Calculated properties

Calculations on a neutral S vacancy (site 5 of 5) in Pt5S5Se4Te (P3m1) (45-atom cell) with r2SCAN+rVV10 yield a density of states within about 0.4 eV of the Fermi energy of 0.250 states/eV per atom.
With PBEsol, we obtain for Co substituting for Pd (14-fold site) in Pd3B (Pnma) (1 in 24) a density of states within about 0.4 eV of the Fermi energy of 0.466 states/eV per atom, a spin polarization near the Fermi level of -15.53 %, a total magnetization of the cell of 1.129 Bohr magnetons and a maximum spin magnetic moment on a single atom of 1.208 Bohr magnetons.
Calculations on NaCu4S4 (P-3m1) with SCAN yield a density of states within about 0.4 eV of the Fermi energy of 0.256 states/eV per atom.
With LDA, we obtain for Au substituting for Ag in CaAg2Zn2 (I4/mmm) (1 in 10) a density of states within about 0.4 eV of the Fermi energy of 0.438 states/eV per atom.
Calculations on gallium substituting for tin (GaSn) in full-Heusler MnPd2Sn (1 in 8) with r2SCAN yield a density of states within about 0.4 eV of the Fermi energy of 0.387 states/eV per atom, a spin polarization near the Fermi level of -13.74 %, a total magnetization of the cell of 34.96 Bohr magnetons and a maximum spin magnetic moment on a single atom of 4.311 Bohr magnetons.
Calculations on Mn2Fe3Ni5 intermetallic (P2/m, No. 10) with SOGGA11 (remark: doubtful: the cells may be in different spin or electronic states, so their differences needn't come from the stated change) yield a density of states within about 0.4 eV of the Fermi energy of 1.262 states/eV per atom.
Calculations on a neutral vacant vanadium site (Va(V)) in tantalum niobium vanadium carbide Ta2Nb3VC3 (P3m1, No. 156) (36-atom cell) with r2SCAN+SOC yield a density of states within about 0.4 eV of the Fermi energy of 0.426 states/eV per atom.
With optB86b-vdW, we obtain for tin substituting for gallium (SnGa) in Sc4RuCu2Ga intermetallic (R-3m, No. 166) (1 in 4) a density of states within about 0.4 eV of the Fermi energy of 0.626 states/eV per atom.
Calculations on a neutral vacant lithium site (VLi) in lithium dysprosium selenide LiDySe2 (R-3m, No. 166) (28-atom cell) with PBEsol yield a density of states within about 0.4 eV of the Fermi energy of 1.262 states/eV per atom, a spin polarization near the Fermi level of -87.64 %, a total magnetization of the cell of 35.73 Bohr magnetons and a maximum spin magnetic moment on a single atom of 4.839 Bohr magnetons.
With PBEsol, we obtain for Mo substituting for V in V (Im-3m) (1 in 32) a density of states within about 0.4 eV of the Fermi energy of 1.545 states/eV per atom.
With PBEsol, we obtain for a neutral vacant aluminum site (VAl) (next to 4 Al, 2 Mo, 6 Ni and 2 Ti) in TiMoNi2Al4 intermetallic (Pmm2, No. 25) (32-atom cell) a density of states within about 0.4 eV of the Fermi energy of 0.679 states/eV per atom.
With HSE06, we obtain for Sr2ZnGa4Ge3 (P-4m2) a density of states within about 0.4 eV of the Fermi energy of 0.242 states/eV per atom.